First-principles data

Calculations on FeAl₄ (space group C2/c, No. 15) with r2SCAN yield a magnetization of 0.14 T and a spin polarization at the Fermi level of -8 %.
With r2SCAN, we obtain for Ba13Bi11O36 (space group P-1) a calculated density of 7.71 g/cm^3.